DFT results

Within our DFT code (PBEsol), polar o-phase HfO2 with 1 extra C, 1 extra Ti, 1 extra H, 1 missing Hf and a net charge of +1 (model 277719) is found to have an energy change from the start of 1.19 eV.
Within VASP (PBEsol), GaAs doped to 10^20.2 cm⁻³ with zinc, grown at 700 °C in 10^−2 bar of hydrogen with the anion chemical potential a fraction 0.8 of the way from the anion-poor to the anion-rich limit, and subsequently annealed at 500 °C is found to have a log₁₀ of the valence-band hole concentration in cm⁻³ of 20.20, an acceptor energy level of 0.0212 eV, a compensating charge density (log10 of the value in cm⁻³) of 15.82 and a solute supersaturation Δμ of -0.284 eV.
Nb5Ge2B (I4/mcm, tetragonal) was studied in DFT-r2SCAN, where its calculated energy band gap equals 0.00 eV.
Within diode avalanche simulation with ionisation coefficients from HSE06-matched PBE bands and PBE phonons, 1 µm of Ga4AsP3, doped to 1e15 cm⁻³ is found to have a VBR of 47.4 V.